GeSb2Te4 in R-3m, (0001) plane strained biaxially by -0.5% / WC / E_strained − E_unstrained: 0.290 meV/atom / avg. in-plane stress (+ = tension): -0.379 GPa